formula  symmetry  theory  remark  ΔE_f [eV atom⁻¹]  measured
ReBa2AgO6  No. 225  RPA@r2SCAN  -  -2.12  -
diindium pentatelluride  No. 87  RPA@r2SCAN  -  -0.28  In2Te5 (phase not stated): formation enthalpy = -175.3 kJ/mol (298.15 K)
ordered Nb0.5Ta0.5C  No. 99  LDA  doubtful: it includes the strain energy of another functional's geometry  -0.66  -
CSn3  No. 156  PBEsol  -  0.50  -
NaLaOS  No. 129  PBEsol  -  -2.34  -
Ag4Pd2Y  No. 139  PET-OMAD-S (machine-learned potential)  -  -0.22  -
Zn4Au4InMgBa2  No. 12  optPBE-vdW  doubtful: it includes the strain energy of another functional's geometry  -0.49  -
fergusonite LaNbO4  C2/c  MACE-MPA-0 (machine-learned potential)  -  -3.28  -